| Formula | Symmetry | Case | Method | Remark | Result |
|---|---|---|---|---|---|
| Hf3ZrS7Te | Pm | neutral H interstitial, 24-atom cell | rVV10 | - | average DOS within approximately ±0.4 eV of the Fermi level 0.248 states/eV per atom |
| TaAl(001) | I4_1/amd | 10.7-Å-thick slab | HSE06 | doubtful: it includes the strain energy of another functional's geometry | surface energy σ 1.94 J/m^2 |
| Sn2Ge3Si3 | Amm2 | As substituting for Sn, 1 in 8 | HSE06 | - | computed widest band gap in the vicinity of the Fermi level 0.346 eV; computed energy gap between occupied and unoccupied states 0.000 eV |
| La4AgZn3 | P4/mmm | Y substituting for La (next to 4 Ag, 6 La and 4 Zn), 1 in 16 | r²SCAN+SOC | doubtful: it includes the strain energy of another functional's geometry | substitution energy E_sub -0.11 eV |
| Hg2Zn2S3Se(010) | Cm | 4.0-Å-thick slab | HSE06 | - | VBM depth below vacuum 6.52 eV |
| scheelite-type SrZnF4(001) | - | 5.8-Å-thick slab | r²SCAN | - | surface energy σ 0.55 J/m^2 |
| Ni3C | R-3c | Ta substituting for Ni, 16.7% Ta | vdW-DF-C09 | doubtful: the average over energy may be far from the value at the Fermi level itself, and can even change the other way | average DOS within approximately ±0.4 eV of the Fermi level 0.579 states/eV per atom |
| TiVSn(001) | I4/mmm | 7.1-Å-thick slab | LDA | - | average DOS within approximately ±0.2 eV of the Fermi level 0.863 states/eV per atom |